DD-RSH-CAM run on zinc-blende ZnS, Rh(Zn) (remark: a charge may not be stable) finished: highest stable charge = 2 e
DFT-PBEsol run on perovskite (SrZrO₃)_8 cell with La occupying 2 of the Sr positions and 1 more left vacant, min-energy config. found, stress = 0, SG Pm, axes apc ≤ bpc ≤ cpc (remark: the same calculation in r2SCAN+rVV10 missed its lab check; the cell is polar, so this may be a frozen ferroelectric's response) finished: soft-mode frequency along a = 218 cm-1, soft-mode frequency along b = 225 cm-1, soft-mode frequency along c = 216 cm-1, soft-mode share of the ionic permittivity along a = 0.14, soft-mode share of the ionic permittivity along b = 0.13, soft-mode share of the ionic permittivity along c = 0.11
r2SCAN on HSE06 geometries run on cubic Y2O3 [Ia-3], Ca on Y's site, charge 0, spin 1/2, on the Y site with 6 O at a mean 2.28 Å, about C1 symmetry, nucleus: O with 4 Y at 2.27 to 2.35 Å, 2.82 Å from the atom with the most spin (remark: a lower, rearranged state exists) finished: quadrupole coupling eQVzz/h of ¹⁷O = -2.01 MHz, net spin on the atom (in its Voronoi cell) = 0.096 electrons
DFT-HSE06 run on cubic lanthana, Si(O) (remark: r2SCAN misplaces the host's 4f levels; the host's gap may be too narrow) finished: transition level above valence band (0/-2) = 4.38 eV, transition level below conduction band (0/-2) = 0.57 eV
DD-PBE0 on HSE06 geometries run on monoclinic zirconium dioxide [P2₁/c], (Ti(Zr) + La(Zr)) complex, charge 0, spin 1/2, about C1 symmetry, nucleus: O with 3 Zr at 2.05 to 2.18 Å, 2.71 Å from the atom with the most spin (remark: a lower, rearranged state exists) finished: isotropic ¹⁷O hyperfine coupling a = -3.05 MHz, axial ¹⁷O hyperfine coupling b (A∥ = a + 2b) = -3.84 MHz, quadrupole coupling eQVzz/h of ¹⁷O = -0.59 MHz, net spin on the atom (in its Voronoi cell) = 0.021 electrons
DFT-r2SCAN run on monoclinic HfO2 [P21/c], W on Hf's site next to a vacancy of O, on the O site with 3 Hf neighbours at a mean 2.08 Å, net spin 1 μB at charge +3 and 2 μB at charge +2 (remark: the spin is unsure; the pair isn't bound at some charges; the host also self-traps holes; such barriers missed their lab check, and real ones can be far lower) finished: classical capture barrier from the configuration-coordinate curves (hole capture at charge +2) = 0.42 eV, Marcus capture barrier (hole capture at charge +2) = 0.41 eV
LAK with a full core hole on r2SCAN geometries run on amorphous indium gallium zinc oxide with an atomic ratio of In:Ga:Zn = 1:2:1, O atom (neighbours Ga at 1.85 Å (which has 4 O), Zn at 1.88 Å (4 O), In at 2.09 Å (5 O)), defect-free melt-quenched model 8, after rearrangement to a lower-energy configuration, 1 eV broadening, energies calibrated against the measured peak of ZnO (remark: not checked against measurements; a learned potential made the glass) finished: peak cross-section of the O K-edge absorption (1st of 3 peaks) = 1.12 Mb, peak cross-section of the O K-edge absorption (2nd of 3 peaks) = 0.82 Mb, peak cross-section of the O K-edge absorption (3rd of 3 peaks) = 0.37 Mb
r2SCAN+rVV10 run on previously adsorbate-free (110) face of rutile-structure GeO₂ loaded with 5.6 HF per square nanometer, removal of one surface atom as H2O(g), lateral cell area of 1.07 nm² (remark: not checked against measurements; an upper bound; sensitive to the slab's thickness) finished: removal energy (at the easiest site found, with any ligands taken from the surface) = 3.68 eV